When CrNiF6 (space group R-3, no. 148) (-3% (0001) biaxial strain, out-of-plane dimension fixed) is calculated with PBEsol, the largest local spin magnetic moment μ_spin is 1.771 μ_B, the strain energy per atom is 5.587 meV atom⁻¹ and the ⟨σ∥⟩ (tension positive) is -2.938 GPa.
We ran rev-vdW-DF2 on Ge2BiO3 (space group C2/m) and found that its E_f is -1.15 eV per atom.
We ran HSE06 on Ba2GaNbO6 (space group P4/mmm, no. 123) (-2.4% [100] uniaxial strain, lateral dimensions fixed) and found that its lowest Γ-point phonon frequency excluding acoustic modes (imaginary reported as negative) is -133.4 cm-1.
We ran SevenNet-l3i5 (machine-learned potential) on HfN (space group P-62m, no. 189) (-3% (0001) biaxial strain) and found that its strain energy per atom is 37.36 meV atom⁻¹ and its ⟨σ∥⟩ (tension positive) is -16.04 GPa.
When SrPtIn (space group Pnma, no. 62) is calculated with TM (remark: doubtful: it includes the strain energy of another functional's geometry), the E_f is -0.69 eV per atom.
When PbBrCl (space group Cmmm, no. 65) (at the lattice parameters of CaBrCl) is calculated with r²SCAN (remark: without LO-TO splitting), the highest Γ-point phonon frequency is 289 cm-1.
We ran GFN1-xTB (tight binding) on Nb8Pd (space group Fmmm, no. 69) and found that its bulk elastic modulus is 100 GPa.
When InSbTe2 (space group P4/mmm, no. 123) is calculated with PBEsol (remark: doubtful), the ν (Hill average) is 0.374, the speed of sound (longitudinal, polycrystalline) is 3.233 km/s, the speed of sound (shear waves, polycrystal) is 1.451 km/s and the Debye characteristic temperature from elastic data is 157.0 K.
When Pt2VTeSe5 (space group Cm) is calculated with PBEsol, the volume per atom is 20.7 Å3/atom.
When Y2NiZn (space group P4/mmm, no. 123) is calculated with PBEsol+DMFT, the max. long-lived d moment (PM state) is 0.078 μ_B, the largest instantaneous d-shell magnetic moment is 1.019 μ_B and the quasi-particle mass in units of the bare band mass is 1.109.
We ran PBEsol on MgBi2O6 (space group P42/mnm, no. 136) (+3% [110] uniaxial strain, lateral dimensions fixed) and found that its strain energy per atom is 8.772 meV atom⁻¹ and its uniaxial stress σ (positive in tension) is 7.464 GPa.
We ran SevenNet-l3i5 (machine-learned potential) on Fe9Al8In4 (space group P1, no. 1) (+2.25% (100) biaxial strain, out-of-plane dimension fixed) and found that its strain energy per atom is 11.45 meV atom⁻¹ and its ⟨σ∥⟩ (tension positive) is 5.070 GPa.
We ran PBEsol on CoIrGeSi3 (space group R3m, no. 160) and found that its bulk elastic modulus is 169 GPa.
When VCrPt6 (space group P-6m2) is calculated with r²SCAN (remark: doubtful: two programs disagree under PBEsol), the net magnetic moment μ is 0.47 Bohr magnetons per atom.
When NaSrSnNbO6 (space group F-43m, no. 216) is calculated with BEEF-vdW, the E_f is -2.41 eV per atom.
We ran PBEsol on Ru6Al5Ge (space group Cmmm, no. 65) and found that its DOS near EF (about ±0.4 eV) is 0.670 states/eV per atom.
When ZrRuSi (space group Pnma, no. 62) (uniaxial strain ε = +1.2% along [001]) is calculated with PBEsol, the DOS near EF (about ±0.4 eV) is 0.563 states/eV per atom, the strain energy per atom is 0.837 meV atom⁻¹ and the uniaxial stress σ (positive in tension) is 1.389 GPa.
When CdSnSb2 (space group Pmn21, no. 31) is calculated with r²SCAN, the DOS near EF (about ±0.4 eV) is 0.119 states/eV per atom and the energy relative to the I-42d ordering is 39.34 meV atom⁻¹.
We ran PBEsol on NbV3CN3 (space group P3m1) (on the lattice of NbMo3CN3) and found that its DOS near EF (about ±0.2 eV) is 0.733 states/eV per atom.
We ran HSE06 on Ru3CuAl4 (space group Cmmm, no. 65) (remark: doubtful: it includes the strain energy of another functional's geometry) and found that its E_f is -0.84 eV per atom.
When Hg3Zn3S2Se4 (space group Cm, no. 8) is calculated with r²SCAN, the E_f is -0.53 eV per atom.
When CaY2ZrO6 (space group R3, no. 146) (applied [0001]–[11-20] shear of +2.25%) is calculated with HSE06, the calculated minimum direct band gap is 6.423 eV, the strain energy per atom is 1.466 meV atom⁻¹ and the tangential stress is 1.487 GPa.
When Mn3FeCo2Ni6 (space group Pmm2, no. 25) (+2% (001) biaxial strain, out-of-plane dimension fixed) is calculated with PBEsol, the DOS near EF (about ±0.4 eV) is 1.257 states/eV per atom, the spin polarization near EF is 9.91 %, the largest local spin magnetic moment μ_spin is 2.893 μ_B, the strain energy per atom is 12.52 meV atom⁻¹ and the ⟨σ∥⟩ (tension positive) is 8.788 GPa.
When Co (P63/mmc) is measured, the saturation moment per atom is 1.7 μB (0 K). When Co (space group I4/mmm, no. 139) is calculated with optB88-vdW, the net magnetic moment μ is 1.70 Bohr magnetons per atom.